Computed values

HSEsol gives a slab cut parallel to the (110) plane of ordered Zr₀.₅Ti₀.₅O₂ (film thickness ca. 7 Å, Miller indices {100} in the underlying tetragonal lattice, S substitution at the outermost O positions) an ionization potential of 7.53 eV.

DFT-r2SCAN gives FeBi₂SnO₆ (010) (space group P2₁/c, No. 14) (6.0 Å thick) an ionization potential of 4.16 eV.